First-principles data

ZrCuCd (space group Cmcm, #63)
functional: r²SCAN
atomic volume: 18.4 Å^3/atom